Calculated properties

When Fm-3m Ag(111) on I41/a CaWO4(101) is calculated with r²SCAN+rVV10 (remark: this method failed a lab check: work of separation), the work of separation W_sep is 0.571 J/m².
When a K(110) coating on TaN-terminated TaN(11−21) (ε-TaN type) is calculated with r²SCAN+rVV10, the work of separation W_sep is 0.870 J/m², the work of adhesion W_ad (at most 2γ_metal) is 0.265 J/m², the wetting angle is 0 deg and the interlayer distance at the interface is 2.36 Å.
When an orthorhombic Bi2O2S(110)/rhombohedral KLaS2(0001) junction is calculated with r²SCAN+rVV10, the work of separation W_sep is 0.688 J/m², the shortest film–substrate distance is 2.50 Å and the interface dipole (ID) is 1.88 eV.
When an orthorhombic ScAlO3(001)/tetragonal CuGaS2(110) junction is calculated with r²SCAN+rVV10, the work of separation W_sep is 1.36 J/m², the shortest film–substrate distance is 1.87 Å and the interface dipole (ID) is -0.681 eV.
We ran r²SCAN+rVV10 on a B3 AlSb(110)/tetragonal BiOI(001) junction, fit 2 and found that its work of separation W_sep is 0.166 J/m², its shortest film–substrate distance is 3.76 Å and its interface dipole (ID) is 0.0189 eV.
We ran r²SCAN+rVV10 on a SiO2(110) (I-42d)/rhombohedral NaLuS2(10-14) junction, fit 2 and found that its work of separation W_sep is 1.40 J/m², its shortest film–substrate distance is 2.05 Å and its interface dipole (ID) is 3.88 eV.
When a cubic BAs(110)/tetragonal CuGaTe2(110) junction is calculated with r²SCAN+rVV10, the work of separation W_sep is 0.852 J/m², the shortest film–substrate distance is 1.98 Å and the interface dipole (ID) is 0.738 eV.
When a zircon-type HfSiO4(101)/stannite-type Ag2ZnSnS4(103) junction is calculated with r²SCAN+rVV10, the work of separation W_sep is 1.22 J/m², the shortest film–substrate distance is 2.02 Å and the interface dipole (ID) is -0.869 eV.
When an orthorhombic YGe(001)/orthorhombic InGaN2(010) [wurtzite (10-10)] junction is calculated with r²SCAN+rVV10 (remark: this method failed a lab check: work of separation), the work of separation W_sep is 2.64 J/m².
When a rhombohedral NaInSe2(01-12)/cubic GaAs(111)B junction, fit 3 is calculated with r²SCAN+rVV10, the work of separation W_sep is 0.960 J/m², the shortest film–substrate distance is 2.37 Å and the interface dipole (ID) is -0.589 eV.
When bilayer TaSe3 is calculated with r²SCAN+rVV10 (remark: this method failed a lab check: work of separation), the ideal work of separation is 0.380 J/m².
We ran r²SCAN+rVV10 on Fm-3m TiN(100) on R-3m Bi2GeTe4(0001) (remark: this method failed a lab check: work of separation) and found that its work of separation W_sep is 0.575 J/m².
When an orthorhombic ScGe2(010)/face-centered cubic Pd(100) junction is calculated with r²SCAN+rVV10, the work of separation W_sep is 4.68 J/m², the shortest film–substrate distance is 2.55 Å and the contact potential is -0.0962 eV.
We ran r²SCAN+rVV10 on P63/mmc Zr(0001) on Pmmn Cu3Sn(100) and found that its work of separation W_sep is 3.24 J/m², its shortest film–substrate distance is 2.66 Å and its contact potential is -0.317 eV.
When Pnma Cr3C2(001) on Pna21 BiInO3(100) is calculated with r²SCAN+rVV10 (remark: this method failed a lab check: work of separation), the work of separation W_sep is 2.56 J/m².
When a tetragonal Sn(100)/anti-ThCr2Si2-type La2BiO2(103) junction is calculated with r²SCAN+rVV10, the work of separation W_sep is 0.806 J/m², the shortest film–substrate distance is 2.36 Å and the contact potential is 0.530 eV.